Computed values

formula & case & method & remark & number of contacts from film N to electrode Mo, normalized by interface area [per nm²] & minimum distance between N in the film and Mo in the electrode [angstrom] & average N(film)–Mo(electrode) contact distance [angstrom] & number of contacts from film O to electrode Mo, normalized by interface area [per nm²] & minimum distance between O in the film and Mo in the electrode [angstrom] & average O(film)–Mo(electrode) contact distance [angstrom] \\
\hline
polar Pca2_1 ZrO₂(001) slab between the (110) faces of two molybdenum electrodes shorted together & 8 cation planes thick, bcc Mo strained to fit the film, abrupt single-domain model, polarization counted from cubic fluorite, with 1/2 N added for each outermost cation at its top interface, polarized toward the top interface, at the interface that the polarization points toward & r2SCAN+rVV10 & not checked against measurements; the film reconstructed here & 11.3 & 2.02 & 2.11 & 13.8 & 2.13 & 2.25 \\